First-principles data

## reaction MoCp(CO)2(NO)* + O* → Mo(cyclo[CCHCHCHCH])(CO)2(NO)* + OH* on Mo(321) precovered with 10.8 O per nm², 1.67 nm² cell
optB88-vdW//rev-vdW-DF2 results
remark: the same calculation in rev-vdW-DF2 missed its lab check on clean surfaces' barriers; the clean surface's cell may differ in width
coverage-induced shift of the transition-state energy from its clean-surface value, both relative to the gas phase: 4.40 eV

## CH2CCHC(CH2)O adsorbed on Al-terminated NiAl(100)
rev-vdW-DF2 results
smallest bond length between C of the adsorbate and Al of the surface: 2.00 Å
smallest bond length between O of the adsorbate and Al of the surface: 1.84 Å
max. C-C bond length (adsorbate): 1.47 Å
C-O bond length of the adsorbed species: 1.32 Å

## single-layer MgCl2 stacked on single-layer GaS in the parallel AbbA CaB arrangement, sites lettered from the bottom, anions in capitals, strained to a common lattice
HSE06-D3(BJ) on r²SCAN+rVV10 geometries results
remark: not checked against measurements; sensitive to the layer spacing, which this method didn't relax
E − E(AbbA BcA): -0.91 meV per unit cell

## a-Ga-Zn-O (cation ratio Ga:Zn = 1:2), Zn atom (bonded to 4 O; 2.95 Å from the defect) at interstitial H (charge -1; as a hydroxyl; nearest metals Zn at 2.4 Å, Zn at 2.4 Å, Zn at 2.7 Å, Zn at 2.9 Å and Ga at 3.3 Å)
r²SCAN results
remark: such values missed their lab check; a learned potential made the glass; metals trap two of the electrons, and in HSE06 such forms are almost never as stable as charge +1; includes a lasting rearrangement of the glass
⁶⁷Zn C_Q: 18.2 MHz
EFG tensor asymmetry: 0.80

## Si–N bond cleavage in the silicon nitride cluster model Si(NHSiH3)(NH2)2-NH2 by HF with HCl in aqueous solution, 3 further explicit waters, etchant at 1 mol/L, its parts already together, associative path
PBE0-D3(BJ)/SMD//B3LYP-D4 results
remark: this method missed its lab check
free energy of the third transition state (2 hydrogen transfers) relative to the isolated reactants at 25 °C: -83.8 kJ mol⁻¹
relative free energy ΔG of the adduct IM5 at 25 °C (separated reactants taken as zero): -90.2 kJ mol⁻¹
ΔG‡ of TS4 measured from the separated reactants (Si–F bond-forming step, 25 °C): -67.5 kJ mol⁻¹
INT6 adduct free energy at 25 °C referenced to infinitely separated reactants: -147.4 kJ mol⁻¹
ΔG(TS5, Si-N breaking) at 25 °C relative to separated reactants: -114.4 kJ mol⁻¹
product-complex free energy at 25 °C, referenced to the free reactants: -147.6 kJ mol⁻¹

## Ta-segregated W(001)/TiN(001) coincidence interface, one solute atom per 0.80 nm², matched at 8:9 surface cells, rotated by 45°, TiN strained by -0.2% and -0.2%
r²SCAN results
remark: not checked against measurements; an idealized interface, with no sites tried inside the TiN
E_seg,min (from a bulk W substitutional site, negative if bound): -0.11 eV

## amorphous SiO2 with a surface OH density of 4.1 nm⁻², N atom (in C2H6NSb; bonded to 2 C and Sb) of the adsorbed product of the step O-H* + O-Sb(NMe2)2* → (O)2Sb(NMe2)* + HNMe2 (earlier: Sb(NMe2)3 binds at O-H and loses NMe2 as HNMe2), coverage 0.69 per nm²
r²SCAN+rVV10 results
remark: one small patch, and a learned potential made the glass; the surface is metastable, as it has a lower form; the product may have lower forms
bonded N–C distance: 1.45 Å
bonded N–Sb distance: 1.98 Å
height above the topmost non-hydrogen atom of the adsorbate-free surface: 2.1 Å

## Zn4SeS3 (space group P-43m), Ni interstitial, an ordered alloy
r²SCAN results
Bader charge of the Ni atom in charge state +2: 0.78 e
Bader charge of the Ni atom in charge state +1: 0.45 e
Bader charge of the Ni atom in charge state 0: 0.15 e

## (01-12) surface of α (corundum, R-3c) Ga2O3, with water at a chemical potential of -1.5 eV from a free molecule's energy at 0 K, lowest termination found
r²SCAN+rVV10 results
remark: not checked against measurements
surface concentration of water: 3.8 H2O per nm²

## a shorted capacitor of wurtzite Ga0.67Sc0.33N (0001) between Ir(111) electrodes, 8 cation planes thick, ordered alloy with zigzag chains of the rarer cation, fcc Ir strained to fit the film, abrupt single-domain model
PBEsol with a finer k-mesh on r²SCAN+rVV10 geometries results
remark: the same calculation in r2SCAN+rVV10 missed its lab check; includes any change in the interface's bonding
change in electron barrier height on polarisation reversal (pointing away from the electrode minus towards it): -0.50 eV

## AlH(CH3) adsorbed on Al-terminated θ-CuAl2(001) precovered with 2.2 dmap per nm², 1.83 nm² cell, dmap: 1-dimethylamino-2-propoxide
optB88-vdW//rev-vdW-DF2 results
remark: the same calculation in rev-vdW-DF2 missed its lab check on clean surfaces; the surface itself rearranges; the clean surface's cell may differ in width
E_ads − E_ads(clean surface), positive if weaker: -0.01 eV

## gaseous Sc(OH)(OiPr)2, name: hydroxodiisopropoxoscandium
binary-encounter-Bethe (BEB) theory on Hartree-Fock orbitals with an ωB97M-V threshold results
remark: not checked against measurements
Maxwellian EII rate coefficient at kT_e = 2 eV: 3.4e-16 m³/s
Maxwellian EII rate coefficient at kT_e = 3 eV: 3.3e-15 m³/s
Maxwellian EII rate coefficient at kT_e = 5 eV: 2.5e-14 m³/s
Maxwellian EII rate coefficient at kT_e = 10 eV: 1.4e-13 m³/s

## polar orthorhombic (Pca21) Hf0.5Zr0.5O2 with La on 3.12% of the cation sites and H on 1.56% of the anion sites, stress-free, one quasi-random Zr16Hf15LaO63H cell, single domain, axis 1 the long one and 3 along the polarization as counted from fluorite
LDA results
remark: not checked against measurements
elastic tensor component C11: 399 GPa
elastic tensor component C22: 394 GPa
elastic tensor component C33: 376 GPa
elastic tensor component C23: 135 GPa
elastic tensor component C13: 129 GPa
elastic tensor component C12: 165 GPa

## the reactant complex of the gas-phase addition RuOF4 + N2H4 → Ru(NH2NH)(OH)F4, singlet
r²SCAN-D4//ωB97X-D3(BJ) results
remark: not checked against measurements
relative enthalpy at 298 K (vs. separated reactants): -131.2 kJ mol⁻¹

## hydroxylated monoclinic HfO2(001), with 7.6 bridging OH per nm², then modified (OH replaced by F: 5.7 per nm²), recoil ejection of Hf from the surface, kick along the outward normal to the Hf atom, which has 4 Hf-O and 2 Hf-F bonds to the surface and lies 1.16 Å below the highest atom, 1.06 nm² cell at 0 K, one trajectory after a recoil of 21.52 eV
r²SCAN molecular dynamics results
remark: may be off, as the trajectory didn't conserve energy well
net potential-energy increase ΔEp after 11.8 fs: 2.26 eV
net potential-energy increase ΔEp after 22.3 fs: 4.19 eV
net potential-energy increase ΔEp after 35.8 fs: 6.31 eV
net potential-energy increase ΔEp after 49.3 fs: 8.17 eV
net potential-energy increase ΔEp after 65.8 fs: 10.43 eV
net potential-energy increase ΔEp after 85.3 fs: 11.23 eV

## alpha-Ge, substitutional C complexed with substitutional Ga, at the measured lattice, charge -1, atom: C with 3 Ge at 2.07 to 2.08 Å and 1 Ga at 2.09 Å, part of the defect
r²SCAN results
ground-state Bader charge of C: -1.22 e